DFT results

Formula; Symmetry; Functional; Remark; Highest-frequency Γ mode without LO–TO splitting [cm-1]
Ga2Sb2PAs3; Cm; PET-OMat-S (machine-learned potential); without LO-TO splitting; 316